First-principles data

* TMS-functionalized amorphous SiO2 with 2.1 O-TMS groups/nm² and 2.1 OH groups/nm², etch step (*O)3Si(OH) + HF(g) + H2O(g) → (*O)2SiF(OH) + *OH + H2O(g) (HF breaking the Si-O back bond, with H2O as the proton's relay), at the Si that starts bonded to O at 1.60, O at 1.61, O at 1.62 and O at 1.65 Å, whose 1.61 Å bond breaks, 1.45 nm² cell: HSE06-D3(BJ)//r²SCAN+rVV10 with a ωB97M-V cluster correction (remark: not checked against measurements; a better way to the gas may need less; one patch of a glass that a learned potential made; one site of one small amorphous model; the product is barely a minimum) energy required to desorb the volatile reaction product 0.39 eV
* β-Si3N4(10-10) surface with 4.5 NH2 groups and 4.5 NH groups per nm², etch step (*N)3SiF + HF(g) + NH3(g) → (*N)2SiF2 + *NH + NH3(g) (HF breaking the Si-N back bond, with NH3 as the proton's relay), 1.32 nm² cell: r²SCAN+rVV10 (remark: not checked against measurements; a better way to the gas may need less) energy required to desorb the volatile reaction product 0.45 eV
* 2×1-reconstructed Si0.5Ge0.5(100) surface, one Cl per dimer atom, etch step (*Ge)SiCl3 + Cl(g) → *Ge• + SiCl4(g) (Cl• breaking the last Si-Ge back bond, from the Si side; once the site has reacted with 2 Cl2), at a site where one Si atom starts bonded to Cl at 2.07, Cl at 2.07, Cl at 2.09, Cl at 2.68, Ge at 2.55 Å, 1.22 nm² cell: HSE06-D3(BJ)//r²SCAN+rVV10 with a ωB97M-V cluster correction (remark: not checked against measurements; includes the strain of a crowded layer; one random arrangement of the alloy; other bonds change too) reaction energy of the product desorption step 0.38 eV
* bare GaSb(110), etch step *Ga + *SbH2 + HCl(g) → *Ga-Cl + SbH3(g) (HCl turning SbH2 into SbH3; once the site has reacted with 2 HCl), 1.58 nm² cell: r²SCAN+rVV10 (remark: not checked against measurements; a better way to the gas may need less) energy required to desorb the volatile reaction product 0.80 eV
* fluorinated (111) surface of bixbyite Y2O3 (9.3 F per nm²), etch step *YF3 + *O + HF(g) + H2O(g) → *YF3-F + *O-H + H2O(g) (HF splitting its H-F bond over YF3 and O, with H2O as the proton's relay), 1.94 nm² cell: rev-vdW-DF2//r²SCAN+rVV10 (remark: not checked against measurements; a better way to the gas may need less; the surface has many forms, and lower ones may exist) energy required to desorb the volatile reaction product 0.73 eV
* mono-H-terminated Si(100)-(2×1) (one H bonded to each dimer atom), etch step (*Si)SiBr3 + Br(g) → *Si• + SiBr4(g) (Br• breaking the last Si-Si back bond; once the site has reacted with 2 HBr), 1.18 nm² cell: r²SCAN+rVV10 (remark: not checked against measurements; the path was followed in a higher electronic state) reaction energy of the product desorption step 0.41 eV